Computed values

formula  symmetry  case  method  remark  result
orthorhombic AlPtLu  Pnma  r2SCAN structure, axes b < a < c  DFT-r2SCAN  -  ballistic conductance per unit area across the (111) plane 0.434 ×10¹⁵ S/m²
orthorhombic RuY$_3$  Pnma  r2SCAN structure, axes c < a < b  DFT-PBEsol  -  ballistic conductance per unit area across the (111) plane 0.213 ×10¹⁵ S/m²
orthorhombic Al$_3$NiY  Pnma  r2SCAN structure, axes b < a < c  DFT-HSE06  -  ballistic conductance per unit area across the (001) plane 0.227 ×10¹⁵ S/m²; ballistic conductance per unit area across the (100) plane 0.280 ×10¹⁵ S/m²; ballistic conductance per unit area across the (010) plane 0.593 ×10¹⁵ S/m²; ballistic conductance per unit area across the (110) plane 0.545 ×10¹⁵ S/m²; ballistic conductance per unit area across the (101) plane 0.273 ×10¹⁵ S/m²; ballistic conductance per unit area across the (011) plane 0.563 ×10¹⁵ S/m²
SrIrIn4  Pmma  r2SCAN structure, axes b < c < a  DFT-PBEsol  -  ballistic conductance per unit area across the (001) plane 0.207 ×10¹⁵ S/m²; ballistic conductance per unit area across the (100) plane 0.227 ×10¹⁵ S/m²; ballistic conductance per unit area across the (010) plane 0.297 ×10¹⁵ S/m²; ballistic conductance per unit area across the (110) plane 0.298 ×10¹⁵ S/m²; ballistic conductance per unit area across the (101) plane 0.226 ×10¹⁵ S/m²; ballistic conductance per unit area across the (011) plane 0.288 ×10¹⁵ S/m²
TaSiAs  P4/nmm  r2SCAN structure  r²SCAN + spin-orbit coupling  -  ballistic conductance per unit area across the (001) plane 0.189 ×10¹⁵ S/m²; ballistic conductance per unit area across the (100) plane 0.187 ×10¹⁵ S/m²; ballistic conductance per unit area across the (110) plane 0.190 ×10¹⁵ S/m²; ballistic conductance per unit area across the (101) plane 0.198 ×10¹⁵ S/m²; ballistic conductance per unit area across the (111) plane 0.196 ×10¹⁵ S/m²
tetragonal Zr$_2$Sb  I4/mmm  r2SCAN structure  DFT-HSE06  -  ballistic conductance per unit area across the (001) plane 0.247 ×10¹⁵ S/m²; ballistic conductance per unit area across the (100) plane 0.496 ×10¹⁵ S/m²; ballistic conductance per unit area across the (110) plane 0.440 ×10¹⁵ S/m²; ballistic conductance per unit area across the (101) plane 0.487 ×10¹⁵ S/m²; ballistic conductance per unit area across the (111) plane 0.437 ×10¹⁵ S/m²
B19 PtMo  -  r2SCAN structure, axes b < a < c  LAK  -  ballistic conductance per unit area across the (001) plane 0.402 ×10¹⁵ S/m²; ballistic conductance per unit area across the (100) plane 0.693 ×10¹⁵ S/m²; ballistic conductance per unit area across the (010) plane 0.803 ×10¹⁵ S/m²; ballistic conductance per unit area across the (110) plane 0.847 ×10¹⁵ S/m²; ballistic conductance per unit area across the (101) plane 0.606 ×10¹⁵ S/m²; ballistic conductance per unit area across the (011) plane 0.757 ×10¹⁵ S/m²
α-Al$_{11}$La$_3$  -  r2SCAN structure, axes a < b < c  LAK  -  ballistic conductance per unit area across the (001) plane 0.289 ×10¹⁵ S/m²; ballistic conductance per unit area across the (100) plane 0.272 ×10¹⁵ S/m²; ballistic conductance per unit area across the (010) plane 0.289 ×10¹⁵ S/m²; ballistic conductance per unit area across the (110) plane 0.278 ×10¹⁵ S/m²; ballistic conductance per unit area across the (101) plane 0.274 ×10¹⁵ S/m²; ballistic conductance per unit area across the (011) plane 0.295 ×10¹⁵ S/m²
tetragonal MgBaSi  P4/nmm  r2SCAN structure  r²SCAN + spin-orbit coupling  its Fermi surface is small, so slight doping could change this greatly  ballistic conductance per unit area across the (001) plane 0.0342 ×10¹⁵ S/m²; ballistic conductance per unit area across the (100) plane 0.0558 ×10¹⁵ S/m²; ballistic conductance per unit area across the (110) plane 0.0528 ×10¹⁵ S/m²; ballistic conductance per unit area across the (101) plane 0.0503 ×10¹⁵ S/m²; ballistic conductance per unit area across the (111) plane 0.0511 ×10¹⁵ S/m²
Ti$_3$SiC$_2$ MAX phase  -  -  LAK  not checked against measurements  ballistic conductance per unit area across the (0001) plane 0.483 ×10¹⁵ S/m²; ballistic conductance per unit area across the (10$\bar{1}$0) plane 0.472 ×10¹⁵ S/m²; ballistic conductance per unit area across the (11$\bar{2}$0) plane 0.474 ×10¹⁵ S/m²; ballistic conductance per unit area across the (10$\bar{1}$1) plane 0.482 ×10¹⁵ S/m²; average Sharvin conductance per unit area over all plane orientations 0.505 ×10¹⁵ S/m²
orthorhombic NbPS  Immm  r2SCAN structure, axes a < b < c  DFT-r2SCAN  -  ballistic conductance per unit area across the (001) plane 0.193 ×10¹⁵ S/m²; ballistic conductance per unit area across the (100) plane 0.359 ×10¹⁵ S/m²; ballistic conductance per unit area across the (010) plane 0.350 ×10¹⁵ S/m²; ballistic conductance per unit area across the (110) plane 0.380 ×10¹⁵ S/m²; ballistic conductance per unit area across the (101) plane 0.354 ×10¹⁵ S/m²; ballistic conductance per unit area across the (011) plane 0.347 ×10¹⁵ S/m²
Li2BaSi  Pmmn  r2SCAN structure, axes a < c < b  DFT-PBEsol  -  ballistic conductance per unit area across the (111) plane 0.0693 ×10¹⁵ S/m²
orthorhombic TlNa$_2$  C222$_1$  r2SCAN structure, axes a < c < b  LAK  -  ballistic conductance per unit area across the (111) plane 0.0610 ×10¹⁵ S/m²
orthorhombic Zr$_3$As$_2$  Pnma  r2SCAN structure, axes b < c < a  DFT-r2SCAN  -  ballistic conductance per unit area across the (111) plane 0.218 ×10¹⁵ S/m²
orthorhombic NiHfSi  Pnma  r2SCAN structure, axes b < a < c  r²SCAN + spin-orbit coupling  -  ballistic conductance per unit area across the (111) plane 0.0681 ×10¹⁵ S/m²
Hf2Pd2In  P4/mbm  -  DFT-r2SCAN  not checked against measurements; the lattice has imaginary phonons at 295 K in one or more functionals  ballistic conductance per unit area across the (001) plane 0.704 ×10¹⁵ S/m²; ballistic conductance per unit area across the (100) plane 0.289 ×10¹⁵ S/m²; ballistic conductance per unit area across the (110) plane 0.265 ×10¹⁵ S/m²; ballistic conductance per unit area across the (101) plane 0.654 ×10¹⁵ S/m²; ballistic conductance per unit area across the (111) plane 0.617 ×10¹⁵ S/m²; average Sharvin conductance per unit area over all plane orientations 0.457 ×10¹⁵ S/m²
Ni3Sn2  Pnma  r2SCAN structure, axes b < a < c  DFT-r2SCAN  -  ballistic conductance per unit area across the (001) plane 0.420 ×10¹⁵ S/m²; ballistic conductance per unit area across the (100) plane 0.652 ×10¹⁵ S/m²; ballistic conductance per unit area across the (010) plane 0.485 ×10¹⁵ S/m²; ballistic conductance per unit area across the (110) plane 0.527 ×10¹⁵ S/m²; ballistic conductance per unit area across the (101) plane 0.569 ×10¹⁵ S/m²; ballistic conductance per unit area across the (011) plane 0.463 ×10¹⁵ S/m²
Al2NiSc  Cmcm  -  DFT-HSE06  not checked against measurements  ballistic conductance per unit area across the (001) plane 0.355 ×10¹⁵ S/m²; ballistic conductance per unit area across the (100) plane 0.550 ×10¹⁵ S/m²; ballistic conductance per unit area across the (010) plane 0.415 ×10¹⁵ S/m²; ballistic conductance per unit area across the (110) plane 0.558 ×10¹⁵ S/m²; ballistic conductance per unit area across the (101) plane 0.505 ×10¹⁵ S/m²; ballistic conductance per unit area across the (011) plane 0.411 ×10¹⁵ S/m²
MgNiGe  Pnma  r2SCAN structure, axes b < a < c  LAK  -  ballistic conductance per unit area across the (001) plane 0.485 ×10¹⁵ S/m²; ballistic conductance per unit area across the (100) plane 0.406 ×10¹⁵ S/m²; ballistic conductance per unit area across the (010) plane 0.641 ×10¹⁵ S/m²; ballistic conductance per unit area across the (110) plane 0.587 ×10¹⁵ S/m²; ballistic conductance per unit area across the (101) plane 0.467 ×10¹⁵ S/m²; ballistic conductance per unit area across the (011) plane 0.625 ×10¹⁵ S/m²
δ-ZrH2  Fm-3m  r2SCAN structure  r²SCAN + spin-orbit coupling  the lattice has imaginary phonons at 295 K in one or more functionals  ballistic conductance per unit area across the (001) plane 0.502 ×10¹⁵ S/m²; ballistic conductance per unit area across the (110) plane 0.522 ×10¹⁵ S/m²; ballistic conductance per unit area across the (111) plane 0.533 ×10¹⁵ S/m²
orthorhombic Ni$_{13}$Lu$_4$C$_4$  Cmmm  r2SCAN structure, axes c < a < b  DFT-PBEsol  -  ballistic conductance per unit area across the (111) plane 0.290 ×10¹⁵ S/m²
tetragonal Ag$_2$CaGe$_2$  I4/mmm  r2SCAN structure  DFT-PBEsol  -  ballistic conductance per unit area across the (001) plane 0.582 ×10¹⁵ S/m²; ballistic conductance per unit area across the (100) plane 0.426 ×10¹⁵ S/m²; ballistic conductance per unit area across the (110) plane 0.446 ×10¹⁵ S/m²; ballistic conductance per unit area across the (101) plane 0.457 ×10¹⁵ S/m²; ballistic conductance per unit area across the (111) plane 0.450 ×10¹⁵ S/m²
cubic NiP$_3$  Im$\bar{3}$  r2SCAN structure  DFT-r2SCAN  -  ballistic conductance per unit area across the (001) plane 0.337 ×10¹⁵ S/m²; ballistic conductance per unit area across the (110) plane 0.358 ×10¹⁵ S/m²; ballistic conductance per unit area across the (111) plane 0.362 ×10¹⁵ S/m²
LuNi4B  P6/mmm  -  RPBE  not checked against measurements  ballistic conductance per unit area across the (0001) plane 0.627 ×10¹⁵ S/m²; ballistic conductance per unit area across the (10$\bar{1}$0) plane 0.347 ×10¹⁵ S/m²; ballistic conductance per unit area across the (11$\bar{2}$0) plane 0.350 ×10¹⁵ S/m²; ballistic conductance per unit area across the (10$\bar{1}$1) plane 0.483 ×10¹⁵ S/m²; average Sharvin conductance per unit area over all plane orientations 0.478 ×10¹⁵ S/m²
hexagonal NbS  P$\bar{6}$m2  r2SCAN structure  DFT-PBEsol  -  ballistic conductance per unit area across the (0001) plane 1.10 ×10¹⁵ S/m²; ballistic conductance per unit area across the (10$\bar{1}$0) plane 0.830 ×10¹⁵ S/m²; ballistic conductance per unit area across the (11$\bar{2}$0) plane 0.835 ×10¹⁵ S/m²; ballistic conductance per unit area across the (10$\bar{1}$1) plane 0.959 ×10¹⁵ S/m²
orthorhombic Nb$_7$B$_6$C$_3$  Cmmm  r2SCAN structure, axes a < c < b  DFT-HSE06  -  ballistic conductance per unit area across the (001) plane 0.325 ×10¹⁵ S/m²; ballistic conductance per unit area across the (100) plane 0.346 ×10¹⁵ S/m²; ballistic conductance per unit area across the (010) plane 0.169 ×10¹⁵ S/m²; ballistic conductance per unit area across the (110) plane 0.345 ×10¹⁵ S/m²; ballistic conductance per unit area across the (101) plane 0.330 ×10¹⁵ S/m²; ballistic conductance per unit area across the (011) plane 0.325 ×10¹⁵ S/m²
cubic IrSrP  P2$_1$3  r2SCAN structure  DFT-r2SCAN  -  ballistic conductance per unit area across the (001) plane 0.187 ×10¹⁵ S/m²; ballistic conductance per unit area across the (110) plane 0.196 ×10¹⁵ S/m²; ballistic conductance per unit area across the (111) plane 0.208 ×10¹⁵ S/m²
C49-TiSi$_2$  -  -  r²SCAN + spin-orbit coupling  not checked against measurements  ballistic conductance per unit area across the (001) plane 0.374 ×10¹⁵ S/m²; ballistic conductance per unit area across the (100) plane 0.362 ×10¹⁵ S/m²; ballistic conductance per unit area across the (010) plane 0.218 ×10¹⁵ S/m²; ballistic conductance per unit area across the (110) plane 0.356 ×10¹⁵ S/m²; ballistic conductance per unit area across the (101) plane 0.378 ×10¹⁵ S/m²; ballistic conductance per unit area across the (011) plane 0.368 ×10¹⁵ S/m²
rhombohedral Bi$_3$Se$_4$  R$\bar{3}$m  r2SCAN structure  DFT-HSE06  without dispersion, so weakly bound layers or chains may lie too far apart  ballistic conductance per unit area across the (0001) plane 0.0937 ×10¹⁵ S/m²; ballistic conductance per unit area across the (10$\bar{1}$0) plane 0.257 ×10¹⁵ S/m²; ballistic conductance per unit area across the (11$\bar{2}$0) plane 0.268 ×10¹⁵ S/m²; ballistic conductance per unit area across the (10$\bar{1}$1) plane 0.255 ×10¹⁵ S/m²
hexagonal Sn$_3$Zr$_5$Si  P6$_3$/mcm  r2SCAN structure  r²SCAN + spin-orbit coupling  -  ballistic conductance per unit area across the (0001) plane 0.415 ×10¹⁵ S/m²; ballistic conductance per unit area across the (10$\bar{1}$0) plane 0.232 ×10¹⁵ S/m²; ballistic conductance per unit area across the (11$\bar{2}$0) plane 0.238 ×10¹⁵ S/m²; ballistic conductance per unit area across the (10$\bar{1}$1) plane 0.374 ×10¹⁵ S/m²
orthorhombic Rh$_3$Li  Imm2  r2SCAN structure, axes a < c < b  r²SCAN + spin-orbit coupling  -  ballistic conductance per unit area across the (111) plane 1.29 ×10¹⁵ S/m²
B19 IrMo  -  -  DFT-r2SCAN  not checked against measurements  ballistic conductance per unit area across the (111) plane 1.14 ×10¹⁵ S/m²; average Sharvin conductance per unit area over all plane orientations 1.10 ×10¹⁵ S/m²